Simulation summary

BiAlO3 (Pcca), (001) surface, 4.9 Å film by PBEsol => surface energy 1.0 J/m²